{"formula": "clean W(110)", "case": "reaction Hf(MeCp)2Me(OMe) → C14H19HfO* + H* (by C-H scission; Hf(MeCp)2Me(OMe) = methoxo(methyl)bis(methylcyclopentadienyl)hafnium) at a full inhibitor layer of butanethiol (bound by BuSH → C4H9S* + ½ H2; 6.1 per nm²), in-plane cell area 1.48 nm², pressure of the gas 10 Pa", "xc": "transition-state theory on r2SCAN+rVV10", "remark": "not checked against measurements; from a constrained structure, not a true saddle; the final products' energy is unknown; with estimated vibrations", "base-10 logarithm of the per-site net rate in s⁻¹ at 150 °C, assuming no competing reactions": -83.3, "base-10 logarithm of the per-site net rate in s⁻¹ at 250 °C, assuming no competing reactions": -68.2, "base-10 logarithm of the per-site net rate in s⁻¹ at 350 °C, assuming no competing reactions": -57.9}
{"formula": "a-HfO2 with an OH site density of 6.7 sites/nm²", "case": "reaction [C3H7O]* + Hf(NMe2)4 → NMe2* + [C3H7O]Hf(NMe2)3 (Hf(NMe2)4 = tetrakis(dimethylamido)hafnium) at a full inhibitor layer of isopropanol (bound by iPrOH + OH* → C3H7O* + H2O; 5.0 per nm²), slab cell with a surface area of 1.19 nm²", "xc": "ωB97M-V//r2SCAN+rVV10", "remark": "not checked against measurements; one patch of a glass that a learned potential made", "reaction energy from the separated reactants to the adsorbed products [eV]": -0.23}
{"formula": "a-SiO2 with an OH site density of 4.1 sites/nm²", "case": "reaction O-[C3H9Si]* + GaMe3 → O-GaMe2* + [C3H9Si]Me (GaMe3 = trimethylgallium) at a full inhibitor layer of (dimethylamino)trimethylsilane (bound by SiMe3(NMe2) + H* → SiC3H9* + C2H7N; 2.8 per nm²), slab cell with a surface area of 1.45 nm²", "xc": "r2SCAN+rVV10", "remark": "one patch of a glass that a learned potential made; the slab has a lower form", "net Bader charge of the reacting O atom at the TS [e]": -1.58, "net Bader charge of the reacting Si atom at the TS [e]": 2.88, "net Bader charge of the reacting Ga atom at the TS [e]": 1.47, "net Bader charge of the reacting C atom at the TS [e]": -0.62}
{"formula": "bare TiN(100)", "case": "reaction [C3H7O]* + Ru(tmm)(CO)3 → [C3H7O]Ru(tmm)(CO)2* + CO (Ru(tmm)(CO)3 = tricarbonyl(trimethylenemethane)ruthenium) at a full inhibitor layer of isopropanol (bound by iPrOH → C3H7O* + ½ H2; 5.0 per nm²), 1.78 nm² cell, gas at 10 Pa", "xc": "transition-state theory on optB88-vdW//r2SCAN+rVV10", "remark": "not checked against measurements; from a constrained structure, not a true saddle; the final products' energy is unknown; with estimated vibrations", "base-10 logarithm of the per-site net rate in s⁻¹ at 150 °C, assuming no competing reactions": -68.4, "base-10 logarithm of the per-site net rate in s⁻¹ at 250 °C, assuming no competing reactions": -55.8, "base-10 logarithm of the per-site net rate in s⁻¹ at 350 °C, assuming no competing reactions": -47.2}